| compound | symmetry | system | theory | result |
|---|---|---|---|---|
| AuPt2Hf | No. 123 | - | HSE06 | calculated band gap 0.00 eV |
| YVO4 | I41/amd | Sc substituting for Y, 1 in 6 | PBEsol | substitution energy 1.13 eV |